Relaxed structures from a DFT study of these cases:
- (1-ethyl-1,4-cyclohexadiene)(ethylbenzene)ruthenium adsorbed on a full inhibitor layer of acetic acid (bound by AcOH → C2H3O2* + ½ H2; 6.7 per nm²) on bare Cu(111)
- the reaction [C2H3O2]* + Ru(PhEt)(Et-chd) → [C2H3O2]Ru(PhEt)* + Et-chd (Ru(PhEt)(Et-chd) = (1-ethyl-1,4-cyclohexadiene)(ethylbenzene)ruthenium) at a full inhibitor layer of acetic acid (bound by AcOH → C2H3O2* + ½ H2; 6.7 per nm²) on bare Cu(111)
- the reaction Ru(PhEt)(Et-chd) → Ru(PhEt)* + Et-chd* (Ru(PhEt)(Et-chd) = (1-ethyl-1,4-cyclohexadiene)(ethylbenzene)ruthenium) at a full inhibitor layer of acetic acid (bound by AcOH → C2H3O2* + ½ H2; 6.7 per nm²) on bare Cu(111)
- (1-ethyl-1,4-cyclohexadiene)(ethylbenzene)ruthenium adsorbed on a full inhibitor layer of acetic acid (bound by AcOH → C2H3O2* + ½ H2; 6.7 per nm²), less one molecule per cell, on bare Cu(111)
- the reaction [C2H3O2]* + Ru(PhEt)(Et-chd) → [C2H3O2]Ru(PhEt)* + Et-chd (Ru(PhEt)(Et-chd) = (1-ethyl-1,4-cyclohexadiene)(ethylbenzene)ruthenium) at a full inhibitor layer of acetic acid (bound by AcOH → C2H3O2* + ½ H2; 6.7 per nm²), less one molecule per cell, on bare Cu(111)
- the reaction Ru(PhEt)(Et-chd) → Ru(PhEt)* + Et-chd* (Ru(PhEt)(Et-chd) = (1-ethyl-1,4-cyclohexadiene)(ethylbenzene)ruthenium) at a full inhibitor layer of acetic acid (bound by AcOH → C2H3O2* + ½ H2; 6.7 per nm²), less one molecule per cell, on bare Cu(111)

They can include metastable forms and reference structures, such as a clean host or a free molecule. Learned potentials proposed many of the starting structures, and made any amorphous part.

A slab (C28Cu108H40O20Ru), relaxed in r2SCAN+rVV10 with the first 54 atoms held:
197
Lattice="13.0813 0 0 -6.5407 11.3288 0 0 0 30" pbc="T T F"
Cu 2.907 0 6
Cu 7.267 0 6
Cu 11.628 0 6
Cu 0.727 1.259 6
Cu 5.087 1.259 6
Cu 9.448 1.259 6
Cu -1.454 2.518 6
Cu 2.907 2.518 6
Cu 7.267 2.518 6
Cu 0.727 3.776 6
Cu 5.087 3.776 6
Cu 9.448 3.776 6
Cu -1.454 5.035 6
Cu 2.907 5.035 6
Cu 7.267 5.035 6
Cu -3.634 6.294 6
Cu 0.727 6.294 6
Cu 5.087 6.294 6
Cu -1.454 7.553 6
Cu 2.907 7.553 6
Cu 7.267 7.553 6
Cu -3.634 8.811 6
Cu 0.727 8.811 6
Cu 5.087 8.811 6
Cu -5.814 10.07 6
Cu -1.453 10.07 6
Cu 2.907 10.07 6
Cu 1.454 0 8.056
Cu 5.814 0 8.056
Cu 10.174 0 8.056
Cu -0.727 1.259 8.056
Cu 3.634 1.259 8.056
Cu 7.994 1.259 8.056
Cu 1.454 2.518 8.056
Cu 5.814 2.518 8.056
Cu 10.174 2.518 8.056
Cu -0.727 3.776 8.056
Cu 3.634 3.776 8.056
Cu 7.994 3.776 8.056
Cu -2.907 5.035 8.056
Cu 1.454 5.035 8.056
Cu 5.814 5.035 8.056
Cu -0.727 6.294 8.056
Cu 3.634 6.294 8.056
Cu 7.994 6.294 8.056
Cu -2.907 7.553 8.056
Cu 1.454 7.553 8.056
Cu 5.814 7.553 8.056
Cu -5.087 8.811 8.056
Cu -0.727 8.811 8.056
Cu 3.634 8.811 8.056
Cu -2.907 10.07 8.056
Cu 1.454 10.07 8.056
Cu 5.814 10.07 8.056
Cu 6.514 1.238 10.071
Cu 10.899 1.228 10.117
Cu 0.013 2.485 10.128
Cu 8.733 2.504 10.078
Cu 2.171 3.736 10.08
Cu 6.54 3.743 10.08
Cu 10.884 3.764 10.11
Cu -0.018 4.99 10.09
Cu 4.374 5.016 10.075
Cu 8.689 5.008 10.085
Cu -2.194 6.277 10.075
Cu 2.18 6.295 10.073
Cu 6.52 6.294 10.126
Cu -0.029 7.524 10.073
Cu 8.693 7.566 10.084
Cu -2.204 8.796 10.148
Cu 2.191 8.802 10.087
Cu -0.025 10.044 10.057
Cu -2.199 11.304 10.141
Cu 2.187 11.309 10.087
Cu 2.179 1.245 10.157
Cu 4.347 2.49 10.15
Cu 4.344 7.549 10.154
Cu 6.529 8.799 10.158
Cu -4.382 10.058 10.17
Cu 4.361 10.066 10.167
Cu 6.533 11.313 10.194
Cu 2.915 5.041 12
Cu 0.719 6.273 12.047
Cu 9.418 6.267 12.007
Cu 0.689 8.755 12.034
Cu 0.7 11.259 12.018
Cu 9.424 1.252 12.108
Cu 7.281 2.438 12.053
Cu 11.619 2.522 12.067
Cu 0.733 3.787 12.134
Cu 5.126 3.751 12.11
Cu -1.485 5.006 12.125
Cu 7.243 4.987 12.114
Cu 5.118 1.232 12.183
Cu 0.759 1.259 12.222
Cu 2.942 2.561 12.208
Cu 9.417 3.81 12.151
Cu 5.015 6.291 12.166
Cu -1.441 7.496 12.156
Cu 2.819 7.529 12.199
Cu 7.267 7.485 12.177
Cu -3.621 8.764 12.186
Cu 5.047 8.797 12.178
Cu -1.421 10.008 12.171
Cu 7.239 10.033 12.234
Cu 2.836 10.056 12.154
Cu -3.614 11.308 12.175
Cu 11.574 0.017 12.263
O 8.366 1.744 13.813
O -1.491 6.047 13.845
O 6.179 4.204 13.856
O -1.449 2.607 13.971
O 1.121 4.424 13.985
O 2.905 0.068 14.121
O 5.499 1.092 14.128
O 3.089 3.344 14.103
O 7.763 7.017 14.081
O -3.479 8.309 14.11
O 5.091 8.839 14.125
O 2.4 9.982 14.081
O -0.937 10.174 14.082
O 1.047 1.317 14.189
O 9.071 3.842 14.159
O 4.915 6.025 14.151
O 2.407 7.734 14.158
O 7.092 9.84 14.201
O 11.39 0.392 14.26
C 8.618 2.753 14.566
C 2.19 4.094 14.58
C 5.613 5.09 14.59
C -4.31 7.536 14.65
C 1.995 0.683 14.728
C 11.566 1.565 14.672
C 2.423 8.88 14.692
C 6.082 9.313 14.735
C -0.952 11.293 14.676
C -1.198 5.926 15.082
H -0.898 8.033 15.265
H 0.52 7.019 15.551
O -1.429 4.854 15.697
H 2.815 5.713 15.748
C -0.556 7.107 15.733
C 2.409 4.712 15.931
C 8.302 2.548 16.019
H 7.216 2.487 16.106
C 5.84 4.972 16.068
H 9.369 6.108 16.082
C -4.074 7.141 16.083
C 2.067 0.701 16.234
C 11.704 1.812 16.151
C 2.422 8.947 16.199
C 6.04 9.234 16.239
C -0.796 11.25 16.174
H 8.708 1.59 16.346
H -0.394 2.324 16.27
H 6.912 5.065 16.251
H 5.527 3.984 16.407
H 1.455 4.806 16.45
H 0.271 11.184 16.398
H 2.422 1.688 16.548
H 10.855 2.468 16.46
H 3.122 4.137 16.519
H -3.33 7.785 16.549
H 5.713 8.238 16.538
H 2.873 9.883 16.526
H 5.343 0.825 16.631
H 8.687 3.363 16.631
H 5.299 5.746 16.608
H 8.072 7.17 16.64
H 2.956 8.095 16.618
H 1.388 8.919 16.551
H 5.295 9.948 16.595
H -1.287 10.363 16.575
H -3.784 11.269 16.593
H 1.076 0.545 16.657
H 7.009 9.469 16.675
H 11.687 0.908 16.752
H -0.74 7.118 16.806
Ru -1.135 3.902 17.482
H 8.58 5.267 18.03
H 0.308 6.238 18.519
H 1.623 4.124 18.799
C -0.196 5.322 18.805
H -2.154 6.265 18.869
C 0.552 4.133 18.957
C -1.616 5.336 19.012
C 8.458 5.241 19.112
H 0.358 1.984 19.171
C -0.162 2.936 19.185
H 7.401 5.085 19.331
C -1.566 2.954 19.398
H 8.899 3.157 19.406
C -2.32 4.159 19.381
H 10.995 2.013 19.545
H 8.734 6.222 19.503
C 9.296 4.127 19.718
H 9.202 4.151 20.812

A slab (C28Cu108H40O20Ru, net moment 1 μB), relaxed in r2SCAN+rVV10 with the first 54 atoms held:
197
Lattice="13.0813 0 0 -6.5407 11.3288 0 0 0 30" pbc="T T F"
Cu 2.907 0 6
Cu 7.267 0 6
Cu 11.628 0 6
Cu 0.727 1.259 6
Cu 5.087 1.259 6
Cu 9.448 1.259 6
Cu -1.454 2.518 6
Cu 2.907 2.518 6
Cu 7.267 2.518 6
Cu 0.727 3.776 6
Cu 5.087 3.776 6
Cu 9.448 3.776 6
Cu -1.454 5.035 6
Cu 2.907 5.035 6
Cu 7.267 5.035 6
Cu -3.634 6.294 6
Cu 0.727 6.294 6
Cu 5.087 6.294 6
Cu -1.454 7.553 6
Cu 2.907 7.553 6
Cu 7.267 7.553 6
Cu -3.634 8.811 6
Cu 0.727 8.811 6
Cu 5.087 8.811 6
Cu -5.814 10.07 6
Cu -1.453 10.07 6
Cu 2.907 10.07 6
Cu 1.454 0 8.056
Cu 5.814 0 8.056
Cu 10.174 0 8.056
Cu -0.727 1.259 8.056
Cu 3.634 1.259 8.056
Cu 7.994 1.259 8.056
Cu 1.454 2.518 8.056
Cu 5.814 2.518 8.056
Cu 10.174 2.518 8.056
Cu -0.727 3.776 8.056
Cu 3.634 3.776 8.056
Cu 7.994 3.776 8.056
Cu -2.907 5.035 8.056
Cu 1.454 5.035 8.056
Cu 5.814 5.035 8.056
Cu -0.727 6.294 8.056
Cu 3.634 6.294 8.056
Cu 7.994 6.294 8.056
Cu -2.907 7.553 8.056
Cu 1.454 7.553 8.056
Cu 5.814 7.553 8.056
Cu -5.087 8.811 8.056
Cu -0.727 8.811 8.056
Cu 3.634 8.811 8.056
Cu -2.907 10.07 8.056
Cu 1.454 10.07 8.056
Cu 5.814 10.07 8.056
Cu 6.514 1.238 10.071
Cu 10.9 1.23 10.119
Cu 0.013 2.486 10.135
Cu 4.347 2.49 10.15
Cu 8.732 2.504 10.077
Cu 2.169 3.737 10.083
Cu 6.539 3.743 10.079
Cu 10.884 3.762 10.11
Cu -0.017 4.987 10.091
Cu 4.374 5.016 10.076
Cu 8.688 5.008 10.083
Cu -2.194 6.277 10.07
Cu 2.181 6.295 10.072
Cu 6.519 6.294 10.126
Cu -0.028 7.526 10.067
Cu 8.692 7.567 10.083
Cu -2.206 8.8 10.144
Cu 2.192 8.802 10.088
Cu -0.026 10.045 10.056
Cu -2.199 11.305 10.142
Cu 2.188 11.308 10.087
Cu 2.178 1.245 10.158
Cu 4.344 7.549 10.155
Cu 6.528 8.8 10.159
Cu -4.383 10.059 10.171
Cu 4.36 10.066 10.167
Cu 6.534 11.314 10.195
Cu 2.912 5.043 12.001
Cu 0.717 6.277 12.039
Cu 9.418 6.268 12.002
Cu 0.686 8.754 12.032
Cu 0.7 11.259 12.016
Cu 9.423 1.252 12.106
Cu 7.281 2.439 12.053
Cu 11.618 2.525 12.076
Cu 0.731 3.795 12.148
Cu 5.125 3.752 12.109
Cu 9.418 3.812 12.15
Cu -1.484 5.015 12.121
Cu 7.243 4.987 12.111
Cu -1.442 7.497 12.137
Cu 5.118 1.232 12.184
Cu 0.759 1.26 12.227
Cu 2.94 2.563 12.207
Cu 5.015 6.29 12.168
Cu 2.818 7.528 12.201
Cu 7.267 7.485 12.178
Cu -3.62 8.762 12.185
Cu 5.046 8.796 12.179
Cu -1.42 10.008 12.174
Cu 7.239 10.032 12.236
Cu 2.835 10.055 12.157
Cu -3.615 11.308 12.174
Cu 11.574 0.016 12.258
O 8.376 1.741 13.822
O 6.183 4.199 13.858
O -1.533 6.006 13.889
O -1.452 2.599 13.99
O 1.089 4.371 14.033
O 2.908 0.062 14.121
O 5.501 1.091 14.131
O 3.089 3.344 14.104
O 7.758 7.022 14.088
O -3.477 8.307 14.113
O 5.092 8.832 14.127
O 2.406 9.975 14.089
O -0.939 10.171 14.092
O 1.047 1.305 14.204
O 9.073 3.843 14.162
O 4.92 6.02 14.158
O 2.411 7.726 14.165
O 7.092 9.836 14.208
O 11.394 0.382 14.27
C 8.628 2.751 14.569
C 2.18 4.071 14.598
C 5.622 5.086 14.592
C 1.999 0.672 14.734
C 11.574 1.551 14.677
C -4.312 7.538 14.652
C 2.424 8.873 14.698
C 6.083 9.305 14.738
C -0.948 11.292 14.681
C -1.215 5.899 15.106
H -0.866 7.994 15.27
H 0.543 6.961 15.516
O -1.472 4.836 15.749
H 2.865 5.685 15.742
C -0.525 7.066 15.734
C 2.429 4.701 15.942
C 8.323 2.546 16.027
H 7.238 2.486 16.123
C 5.859 4.971 16.071
H 9.364 6.11 16.084
C -4.077 7.144 16.087
C 2.084 0.685 16.241
C 11.735 1.789 16.165
H 6.932 5.057 16.243
C 2.412 8.939 16.206
C 6.038 9.219 16.243
C -0.783 11.255 16.179
H -0.37 2.311 16.263
H 8.729 1.586 16.351
H 5.542 3.985 16.412
H 0.286 11.193 16.397
H 10.869 2.405 16.488
H 3.131 4.113 16.531
H 1.485 4.835 16.47
H 5.72 8.218 16.536
H 1.374 8.932 16.549
H 2.877 9.866 16.537
H 5.356 0.83 16.634
H 2.443 1.67 16.555
H 8.711 3.363 16.636
H 5.327 5.75 16.613
H 8.069 7.176 16.644
H -3.331 7.787 16.553
H 2.927 8.077 16.629
H 5.285 9.923 16.6
H -1.269 10.368 16.586
H -3.764 11.251 16.59
H 1.097 0.525 16.673
H 7.004 9.461 16.682
H 11.752 0.878 16.757
H -0.675 7.09 16.812
Ru -1.116 3.898 17.507
H 8.615 5.297 18.044
H 0.321 6.229 18.557
H 1.625 4.11 18.797
C -0.185 5.315 18.841
H -2.149 6.247 18.894
C 0.559 4.121 18.982
C -1.603 5.323 19.044
C 8.482 5.235 19.123
H 0.381 1.973 19.206
C -0.145 2.921 19.224
H 7.421 5.078 19.323
C -1.548 2.936 19.435
H 8.912 3.14 19.356
C -2.302 4.138 19.401
H 11.013 1.996 19.579
H 8.756 6.202 19.55
C 9.306 4.099 19.706
H 9.194 4.086 20.798

A slab (C34Cu108H49O18Ru), relaxed in r2SCAN+rVV10 with the first 54 atoms held:
210
Lattice="13.0813 0 0 -6.5407 11.3288 0 0 0 30" pbc="T T F"
Cu 2.907 0 6
Cu 7.267 0 6
Cu 11.628 0 6
Cu 0.727 1.259 6
Cu 5.087 1.259 6
Cu 9.448 1.259 6
Cu -1.454 2.518 6
Cu 2.907 2.518 6
Cu 7.267 2.518 6
Cu 0.727 3.776 6
Cu 5.087 3.776 6
Cu 9.448 3.776 6
Cu -1.454 5.035 6
Cu 2.907 5.035 6
Cu 7.267 5.035 6
Cu -3.634 6.294 6
Cu 0.727 6.294 6
Cu 5.087 6.294 6
Cu -1.454 7.553 6
Cu 2.907 7.553 6
Cu 7.267 7.553 6
Cu -3.634 8.811 6
Cu 0.727 8.811 6
Cu 5.087 8.811 6
Cu -5.814 10.07 6
Cu -1.453 10.07 6
Cu 2.907 10.07 6
Cu 1.454 0 8.056
Cu 5.814 0 8.056
Cu 10.174 0 8.056
Cu -0.727 1.259 8.056
Cu 3.634 1.259 8.056
Cu 7.994 1.259 8.056
Cu 1.454 2.518 8.056
Cu 5.814 2.518 8.056
Cu 10.174 2.518 8.056
Cu -0.727 3.776 8.056
Cu 3.634 3.776 8.056
Cu 7.994 3.776 8.056
Cu -2.907 5.035 8.056
Cu 1.454 5.035 8.056
Cu 5.814 5.035 8.056
Cu -0.727 6.294 8.056
Cu 3.634 6.294 8.056
Cu 7.994 6.294 8.056
Cu -2.907 7.553 8.056
Cu 1.454 7.553 8.056
Cu 5.814 7.553 8.056
Cu -5.087 8.811 8.056
Cu -0.727 8.811 8.056
Cu 3.634 8.811 8.056
Cu -2.907 10.07 8.056
Cu 1.454 10.07 8.056
Cu 5.814 10.07 8.056
Cu 6.504 1.237 10.057
Cu 10.901 1.217 10.129
Cu 0.012 2.501 10.134
Cu 8.742 2.494 10.079
Cu 2.154 3.743 10.097
Cu 6.528 3.758 10.057
Cu 10.887 3.773 10.122
Cu -0.024 5.012 10.133
Cu 4.361 5.015 10.088
Cu 8.704 5.003 10.115
Cu -2.197 6.277 10.113
Cu 2.147 6.288 10.112
Cu 6.532 6.277 10.108
Cu -0.003 7.548 10.08
Cu 4.341 7.511 10.102
Cu -4.356 7.555 10.092
Cu -2.191 8.812 10.137
Cu 2.189 8.784 10.077
Cu 6.562 8.796 10.095
Cu -0.026 10.053 10.077
Cu 4.352 10.063 10.088
Cu -2.21 11.318 10.149
Cu 2.18 11.317 10.088
Cu 2.17 1.251 10.163
Cu 4.338 2.497 10.153
Cu -4.371 10.062 10.173
Cu 6.541 11.312 10.156
Cu 7.259 0.02 12.037
Cu 7.267 2.469 11.994
Cu 2.903 5.035 12.031
Cu 5.075 8.766 12.014
Cu 11.612 2.487 12.084
Cu 5.099 3.77 12.118
Cu 7.241 4.951 12.109
Cu 0.718 6.298 12.139
Cu 9.415 6.26 12.093
Cu -1.427 7.543 12.09
Cu 7.258 7.512 12.112
Cu 0.743 8.832 12.057
Cu 2.912 10.033 12.089
Cu 2.886 0.006 12.201
Cu 9.445 1.223 12.16
Cu 0.681 1.254 12.204
Cu 5.114 1.264 12.179
Cu 2.913 2.559 12.209
Cu 9.429 3.72 12.178
Cu 0.694 3.786 12.189
Cu -1.524 4.993 12.19
Cu 5.064 6.298 12.172
Cu 2.913 7.504 12.189
Cu -3.583 8.79 12.193
Cu 7.25 10.007 12.203
Cu -1.422 10.067 12.175
Cu 5.059 11.285 12.211
O 8.212 6.706 13.812
O -0.269 7.066 13.836
O 1.728 9.639 13.753
O 6.184 4.206 13.853
O 2.745 0.129 14.145
O 5.528 1.128 14.104
O 9.045 1.293 14.087
O 3.036 3.228 14.115
O 9.121 3.541 14.117
O 1.026 4.229 14.107
O 6.838 9.546 14.114
O -1.146 10.212 14.115
O 4.844 10.581 14.091
O 0.77 1.196 14.162
O -1.668 5.353 14.175
O 5.16 6.166 14.18
O 2.743 7.702 14.213
O -3.496 8.434 14.18
C 8.88 2.419 14.644
C 5.705 5.124 14.607
C -0.973 6.303 14.591
C -4.228 7.51 14.587
C 2.15 8.741 14.569
C 5.721 9.844 14.629
C 5.463 0.005 14.685
C 1.773 0.678 14.729
C 2.103 3.883 14.666
H 5.089 8.17 15.72
H 7.202 2.421 15.875
C 5.387 9.2 15.946
C 8.286 2.413 16.018
H 2.678 5.368 16.044
C 1.87 9.004 16.017
H -1.887 3.401 16.131
C 2.309 4.337 16.086
C 5.824 4.906 16.086
C -0.956 6.637 16.052
C 8.695 7.261 16.056
C 5.512 0.012 16.19
C 1.802 0.702 16.232
H 10.913 0.914 16.185
H -1.247 7.683 16.168
H 0.787 8.99 16.151
H 5.419 3.924 16.332
H 9.048 6.251 16.276
H 7.633 7.295 16.3
H 2.216 10.01 16.266
H 6.881 4.898 16.353
H 0.065 6.53 16.425
H 4.56 9.709 16.433
H 0.012 11.237 16.506
H 2.827 0.769 16.589
H 5.135 0.956 16.578
H 1.195 1.518 16.617
H 8.567 1.518 16.568
H 8.587 3.297 16.576
H 3.044 3.717 16.593
H 1.362 4.328 16.624
H 5.303 5.683 16.641
H -1.629 5.991 16.61
H -3.839 7.995 16.642
H 6.261 9.173 16.595
H -1.601 10.503 16.587
H -5.164 11.092 16.595
H 2.34 8.262 16.658
C 11.443 1.424 16.982
C -1.482 2.815 16.951
C -0.796 3.458 18.02
H -0.723 4.539 18.035
C 11.963 0.697 18.088
H 5.258 10.958 18.157
H 7.477 2.674 18.455
H 8.546 0.46 18.901
H 9.071 4.55 18.94
Ru 10.736 2.255 19.016
C -0.124 2.724 19.044
C -0.301 1.329 19.068
C 8.004 2.602 19.407
C 8.834 1.338 19.474
C 9.129 3.614 19.49
H 1.697 3.641 19.625
H 0.138 0.733 19.858
C 0.703 3.466 20.056
H 7.248 2.694 20.206
H 0.258 4.457 20.189
H 3.742 10.513 20.169
C 9.708 1.196 20.585
C 10 3.484 20.604
H -2.457 4.316 20.915
C 3.644 11.173 21.037
H 1.417 1.857 21.339
C 0.845 2.783 21.409
H 4.641 11.26 21.484
C 9.706 2.355 21.569
H 1.691 10.429 21.621
H -0.138 2.543 21.819
H 1.363 3.434 22.113
C 2.686 10.547 22.054
H 8.775 2.468 22.152
H 10.525 2.236 22.283
H 3.037 9.565 22.378
H 2.59 11.177 22.94

A slab (C34Cu108H49O18Ru), relaxed in r2SCAN+rVV10 with the first 54 atoms held:
210
Lattice="13.0813 0 0 -6.5407 11.3288 0 0 0 30" pbc="T T F"
Cu 2.907 0 6
Cu 7.267 0 6
Cu 11.628 0 6
Cu 0.727 1.259 6
Cu 5.087 1.259 6
Cu 9.448 1.259 6
Cu -1.454 2.518 6
Cu 2.907 2.518 6
Cu 7.267 2.518 6
Cu 0.727 3.776 6
Cu 5.087 3.776 6
Cu 9.448 3.776 6
Cu -1.454 5.035 6
Cu 2.907 5.035 6
Cu 7.267 5.035 6
Cu -3.634 6.294 6
Cu 0.727 6.294 6
Cu 5.087 6.294 6
Cu -1.454 7.553 6
Cu 2.907 7.553 6
Cu 7.267 7.553 6
Cu -3.634 8.811 6
Cu 0.727 8.811 6
Cu 5.087 8.811 6
Cu -5.814 10.07 6
Cu -1.453 10.07 6
Cu 2.907 10.07 6
Cu 1.454 0 8.056
Cu 5.814 0 8.056
Cu 10.174 0 8.056
Cu -0.727 1.259 8.056
Cu 3.634 1.259 8.056
Cu 7.994 1.259 8.056
Cu 1.454 2.518 8.056
Cu 5.814 2.518 8.056
Cu 10.174 2.518 8.056
Cu -0.727 3.776 8.056
Cu 3.634 3.776 8.056
Cu 7.994 3.776 8.056
Cu -2.907 5.035 8.056
Cu 1.454 5.035 8.056
Cu 5.814 5.035 8.056
Cu -0.727 6.294 8.056
Cu 3.634 6.294 8.056
Cu 7.994 6.294 8.056
Cu -2.907 7.553 8.056
Cu 1.454 7.553 8.056
Cu 5.814 7.553 8.056
Cu -5.087 8.811 8.056
Cu -0.727 8.811 8.056
Cu 3.634 8.811 8.056
Cu -2.907 10.07 8.056
Cu 1.454 10.07 8.056
Cu 5.814 10.07 8.056
Cu 10.887 1.226 10.123
Cu 2.155 1.257 10.095
Cu 6.535 1.262 10.072
Cu 0.015 2.498 10.132
Cu 4.336 2.505 10.149
Cu 8.733 2.491 10.072
Cu -2.175 3.778 10.117
Cu 6.505 3.766 10.069
Cu 4.326 5.015 10.146
Cu 8.711 5.018 10.073
Cu -2.187 6.264 10.092
Cu 6.513 6.279 10.074
Cu -4.352 7.547 10.077
Cu 0.022 7.538 10.095
Cu 4.348 7.523 10.135
Cu -2.198 8.819 10.104
Cu 2.184 8.777 10.095
Cu 6.537 8.785 10.081
Cu -4.393 10.038 10.105
Cu -0.007 10.054 10.107
Cu 4.344 10.051 10.117
Cu -2.171 11.318 10.084
Cu 2.17 11.324 10.124
Cu 6.519 11.318 10.133
Cu 2.169 3.75 10.16
Cu 0.002 5.017 10.159
Cu 2.167 6.271 10.173
Cu 7.275 2.545 12.035
Cu 7.243 5.013 12.038
Cu -1.46 7.554 12.021
Cu -3.628 11.279 12.014
Cu 7.252 0.049 12.095
Cu 5.102 1.227 12.121
Cu 11.616 2.497 12.083
Cu 9.469 3.759 12.085
Cu -3.628 6.284 12.085
Cu 7.287 7.494 12.059
Cu 0.724 8.815 12.118
Cu 5.116 8.777 12.098
Cu 7.266 10.019 12.137
Cu 2.876 10.057 12.11
Cu 0.695 1.201 12.199
Cu 9.448 1.252 12.206
Cu 2.905 2.435 12.203
Cu 0.681 3.727 12.203
Cu 5.091 3.734 12.174
Cu -1.493 5.021 12.215
Cu 2.869 4.989 12.197
Cu 0.688 6.316 12.204
Cu 5.113 6.259 12.165
Cu 2.953 7.526 12.189
Cu -3.621 8.807 12.187
Cu -1.469 10.028 12.167
Cu 5.026 11.321 12.189
O 8.34 3.504 13.743
O 6.24 0.771 13.846
O 8.344 6.634 13.789
O 6.273 9.24 13.846
O 1.685 9.594 13.843
O 1.063 0.717 14.112
O 3.075 1.715 14.082
O 5.355 3.853 14.12
O 2.691 4.904 14.14
O -1.702 5.581 14.142
O 5.408 6.1 14.096
O 0.218 6.749 14.111
O 9.2 1.494 14.22
O 0.758 3.766 14.164
O 3.036 7.843 14.176
O -3.772 8.607 14.207
O -1.336 10.144 14.175
O 4.901 10.977 14.173
C 2.193 0.975 14.613
C 8.619 2.545 14.559
C -4.361 7.569 14.58
C 2.316 8.768 14.602
C 5.588 10.024 14.598
C -0.747 11.163 14.599
C 1.727 4.346 14.729
C 5.352 4.983 14.682
C -0.845 6.344 14.669
H -3.416 10.712 15.61
C 2.564 0.281 15.893
H 11.759 1.478 15.947
H -1.436 7.92 15.928
H 7.08 2.607 15.968
C 8.162 2.753 15.966
C -1.121 6.879 16.049
C 8.394 7.362 16.029
C 6.016 0.006 16.07
H 7.307 7.337 16.119
C 2.168 8.982 16.078
C 5.603 9.715 16.065
H 7.09 0.075 16.243
C 1.749 4.349 16.232
C 5.309 5.016 16.187
H 5.171 8.72 16.203
H 10.663 3.684 16.323
H 8.35 3.783 16.268
H 8.77 6.388 16.345
H 1.108 8.944 16.332
H 2.532 9.982 16.327
H 5.572 0.95 16.39
H 6.636 9.67 16.412
H -4.863 11.302 16.44
H 3.201 0.912 16.51
H 4.693 5.853 16.512
H -1.911 6.316 16.537
H 8.65 2.063 16.649
H 2.336 3.487 16.561
H 4.92 4.079 16.583
H 0.745 4.247 16.637
H 6.321 5.167 16.568
H 2.236 5.251 16.6
H 2.715 8.229 16.641
H -0.948 10.509 16.638
H 5.041 10.454 16.63
H -0.213 6.862 16.652
H -4.272 8.153 16.65
C -1.121 2.045 16.851
C -1.743 3.28 17.066
H 0.211 0.563 17.721
C -0.234 1.542 17.846
H 8.112 0.562 18.09
C -1.51 3.982 18.281
H 3.677 10.6 18.444
H 2.875 2.083 18.482
H -2.048 4.9 18.485
Ru 10.981 1.968 18.925
H 8.314 2.905 18.937
C 0.152 2.32 18.978
C 9.948 0.085 19.112
C 8.547 0.656 19.086
C -0.513 3.539 19.196
C 8.882 2.1 19.393
C 2.605 2.421 19.484
H 2.589 3.513 19.472
H 5.82 10.388 19.731
H 7.842 0.186 19.795
H 1.283 0.766 19.894
C 1.244 1.857 19.897
H -0.29 4.123 20.082
H 3.387 2.097 20.174
C 10.722 0.312 20.282
C 9.644 2.332 20.565
C 5.318 10.729 20.644
H 1.012 2.166 20.92
H 4.11 8.939 20.868
H 9.676 3.32 21.013
H 6.061 11.276 21.233
C 10.043 1.119 21.375
C 4.832 9.518 21.446
H 5.661 8.861 21.716
H 9.207 0.604 21.881
H 10.772 1.392 22.142
H 4.341 9.834 22.369
